Crystal, Symmetry, Case, Method, Remark, Result
Ge2NBr, "Pmn21, No. 31", -, DFT (PBE), doubtful, orientationally averaged effective hole mass (harmonic average) 0.885 m_e
strontium titanium manganese oxide Sr2TiMnO6, "Fm-3m, No. 225", -2.4% biaxial strain in the (001) plane, DFT-LDA, doubtful, orientationally averaged effective hole mass (harmonic average) 4.180 m_e; E(ε) − E(0) 17.38 meV/atom
CdSn2GeO4, "Cm, No. 8", -, GLLB-SC, -, orientationally averaged effective hole mass (harmonic average) 1.558 m_e
pyrite-type HAlO2, -, +0.8% uniaxial strain along [001], DFT (PBEsol), -, orientationally averaged effective hole mass (harmonic average) 1.075 m_e; E(ε) − E(0) 0.480 meV/atom; longitudinal stress in uniaxial tension (+) or compression (−) 3.140 GPa
InGe2TaO6, P4/mmm, -, r²SCAN+rVV10, doubtful, orientationally averaged effective hole mass (harmonic average) 0.971 m_e
Ga3SeS2, C2/m, -, r²SCAN+rVV10, -, orientationally averaged effective hole mass (harmonic average) 0.363 m_e
tin titanium sulfide SnTi3S8, "P-4, No. 81", on the lattice of SnTi3Se8, DFT (PBEsol), doubtful, orientationally averaged effective hole mass (harmonic average) 1.767 m_e
LuAP, "R3c, No. 161", +1.6% biaxial strain in the (0001) plane, rSCAN, -, orientationally averaged effective hole mass (harmonic average) 0.910 m_e
Al3SbAs2O12, C2, -, DFT (PBE), doubtful, orientationally averaged effective hole mass (harmonic average) 4.550 m_e
calcium bismuth tantalum oxide Ca2BiTaO6, "Pmm2, No. 25", -, DFT (PBE), -, orientationally averaged effective hole mass (harmonic average) 1.137 m_e
strontium scandium tantalum oxide Sr2ScTaO6, "P4/mmm, No. 123", -, r²SCAN+rVV10, -, orientationally averaged effective hole mass (harmonic average) 1.456 m_e
InB2AlP4, Amm2, +1% uniaxial strain along [001], DFT (PBE), -, orientationally averaged effective hole mass (harmonic average) 0.279 m_e; E(ε) − E(0) 0.884 meV/atom; longitudinal stress in uniaxial tension (+) or compression (−) 1.706 GPa
Zn2SeTe, P3m1, -, AM05, -, orientationally averaged effective hole mass (harmonic average) 0.220 m_e
CaSrNF, "R3m, No. 160", -, DFT (PBEsol), doubtful, orientationally averaged effective hole mass (harmonic average) 2.748 m_e
lithium digermanate, "Ccc2, No. 37", -, DFT (PBEsol), doubtful, orientationally averaged effective hole mass (harmonic average) 3.140 m_e
Ga2AlPAs2, "Pm, No. 6", +1% biaxial strain in the (001) plane, DFT (PBE), -, orientationally averaged effective hole mass (harmonic average) 0.166 m_e